formula	space group	case	method	average volume per atom [Å^3/atom]
L10 NiPt	P4/mmm	-	DFT-PBEsol	12.8
rhombohedral Ta₂Rh₂Cu₂Ni₃Pt₃	R3m	2/2 SL	DFT-PBEsol	13.7
tetragonal ScRh₂NiC	P4/mmm	-	SevenNet-0 (machine-learned potential)	13.2
orthorhombic CoZnGe	Amm2	-	MACE-MPA-0 (machine-learned potential)	14.9